DFT results

formula  symmetry  system  method  remark  result
incorporated water (one molecule, as H2O or two hydroxyls) in amorphous In-Ga-Zn-O with [In]:[Ga]:[Zn] = 2:3:1  -  at a site beside a void where it rests at charge 0 as two hydroxyls, with O bonded to Ga at 1.85 Å, Ga at 2.09 Å, and O bonded to Ga at 1.91 Å, Zn at 2.09 Å, Fermi level at the conduction band minimum, against water vapour  DD-PBE0  a learned potential made the glass; not checked against measurements, and a related check on crystals missed; without dispersion; one site in one model  formation energy (charge 0) -0.60 eV
reaction Ru(CH2CHCH2)2(cod)* + O* → Ru(CH2CHCH2)2* + cyclo[CH(O)CH2CH2CHCHCH2CH2CH]* on Ru(0001)  -  cod: 1,5-cyclooctadiene  optB88-vdW//rev-vdW-DF2  this method puts whole depositions too far uphill  reaction energy (each species adsorbed separately) -1.12 eV
quartz (SiO2)  P3221  Ir on the Si site, charge +2, spin 1/2, about C2 symmetry, nucleus: O with 1 Si at 1.74 Å and 1 Ir at 1.80 Å, 1.8 Å from the atom with the most spin, mean of 2 alike  DD-PBE0 on HSE06 geometries  -  isotropic ¹⁷O hyperfine coupling a -15.5 MHz; axial ¹⁷O hyperfine coupling b (A∥ = a + 2b) -28.0 MHz; quadrupole coupling eQVzz/h of ¹⁷O -9.61 MHz; net spin on the atom (in its Voronoi cell) 0.115 electrons
Pd single atom on pristine 1T-phase TiS2 monolayer, free-standing  -  -  HSE06+rVV10 on r²SCAN+rVV10 geometries  the same calculation in r2SCAN+rVV10 missed its lab check  binding energy (at its deepest site, against the free atom, positive if bound) 3.12 eV; energy relative to the free atom (at the transition state for passing through) -0.77 eV
InGaZnO4 with an amorphous structure  -  O atom (bonded to 3 Ga; 3.56 Å from the defect) at interstitial H (charge -1; as H on metal; nearest metals Zn at 1.6 Å, Zn at 1.7 Å, Ga at 2.5 Å, Ga at 2.8 Å and In at 3.5 Å)  r2SCAN  such values missed their lab check; a learned potential made the glass; usually not the lowest form at this charge; includes a lasting rearrangement of the glass  quadrupole coupling C_Q of ¹⁷O 5.73 MHz; field-gradient asymmetry η 0.19
a single W adatom on Ir(111) under 3% of biaxial compression  -  -  transition-state theory on r²SCAN+rVV10  not checked against measurements  rate per path of hopping in the easiest direction (25 °C) 620 s⁻¹; rate per path of hopping in the easiest direction (100 °C) 55000 s⁻¹; rate per path of hopping in the easiest direction (250 °C) 9.2e+06 s⁻¹; rate per path of hopping in the easiest direction (400 °C) 1.6e+08 s⁻¹
NH2- and NH-terminated a-Si3N4 (rearranged structure)  -  one impact of a neutral 5 eV H atom, incident along the normal, on a line that passes 1.12 Å from N 4.2 Å below the top and 0.41 Å from Si 5.2 Å below the top, slab at 0 K  r²SCAN molecular dynamics  one trajectory, not a mean; a learned potential made the glass  greatest depth of the H (below the host's highest atom, negative above it) 4.23 Å; closest approach of the projectile to any H atom 1.12 Å; closest approach of the projectile to any N atom 1.21 Å; closest approach of the projectile to any Si atom 1.16 Å
MeSO3H adsorbed on bare θ-TaN(0001), ending in Ta  -  coverage 1.12 per nm², intact  r²SCAN+rVV10  this method missed its lab check; the surface is metastable, as it has a lower form; at best metastable, as a reacted form is lower in r2SCAN+rVV10  adsorption energy (negative if bound) -1.35 eV
gas-phase silylation reaction MoCl4 + SiH4 → Mo(SiH3)Cl3 + HCl  -  -  ωB97X-D3(BJ)  -  activation entropy at 298 K and 1 bar (from separated reactants, triplet path) -130.3 J/(mol K); zero-point contribution to the activation enthalpy (from separated reactants, triplet path) -2.1 kJ/mol
bond scission in CH2C* to give CH2* and C* on the C49-TiSi2(021) slab terminated by Si atoms (bulk cell with a < c < b)  -  -  rev-vdW-DF2  -  C-C distance in the transition state (breaking bond) 2.08 Å; magnitude of the transition state's imaginary frequency (rigid slab) 392 cm-1; net Bader charge on the adsorbate in the transition state -2.47 e; zero-point correction to the forward barrier -0.05 eV
the gas-phase reaction Te(NEtMe)2 → TeH(NEtMe) + MeN=CHMe  -  -  transition-state theory on PBE0-D3(BJ)  not checked against measurements  log10 of the high-pressure rate constant in s⁻¹ (200 °C) -6.5; log10 of the high-pressure rate constant in s⁻¹ (300 °C) -3.0; log10 of the high-pressure rate constant in s⁻¹ (400 °C) -0.5
gaseous RuOI  -  name: iodooxoruthenium  ωB97X-D3(BJ)  a ground state's spin is unsure  harmonic wavenumber (mode 1 of 3 in ascending order) 128 cm-1; harmonic wavenumber (mode 2 of 3 in ascending order) 251 cm-1; harmonic wavenumber (mode 3 of 3 in ascending order) 1016 cm-1
V_O defect in the interface region of Si4O5N2 on Si(001)  -  0.8 Å into the amorphous Si4O5N2 from interface 1, total charge +1, reaction: among the atoms of Si-H-Si, a step that breaks Si-H and forms N-H  r²SCAN + transition-state theory with a kT/h prefactor  one path at one site in one model; a more direct path may be much lower; not checked against measurements  log10 of the zero-point-corrected forward rate per second (at 125 °C) -24.0; log10 of the zero-point-corrected forward rate per second (at 400 °C) -8.7; log10 of the zero-point-corrected reverse rate per second (at 125 °C) -4.8; log10 of the zero-point-corrected reverse rate per second (at 400 °C) 2.7
Al3Ir  P63/mmc  r2SCAN structure  PBEsol + Boltzmann transport with a constant mean free path  not checked against measurements  transverse orbital magnetoresistance Δρ/ρ (averaged over three axes, with field times mean free path at 100 T nm) 0.55 %; transverse orbital magnetoresistance Δρ/ρ (averaged over three axes, with field times mean free path at 1000 T nm) 19 %; longitudinal orbital magnetoresistance Δρ/ρ (averaged over three axes, with field times mean free path at 100 T nm) 0.11 %; longitudinal orbital magnetoresistance Δρ/ρ (averaged over three axes, with field times mean free path at 1000 T nm) 4.2 %
SiH3 adsorbed on silicon (100)-(2×1) terminated with one Cl per dimer atom  -  0.85 intact molecules per nm²  rev-vdW-DF2//r²SCAN+rVV10  not checked against measurements; a self-trapped state could be lower; the gap nearly closes, so it's sensitive to the cell and method; at best metastable, as a reacted form is lower in r2SCAN+rVV10  adsorption energy (negative if bound) -0.58 eV
gas-phase reaction RhCl → Rh + Cl  -  -  ωB97M(2)//PBE0-D3(BJ)  not checked against measurements; spin-orbit coupling is treated only roughly; a ground state's spin is unsure  bond dissociation enthalpy at 298 K 371.5 kJ/mol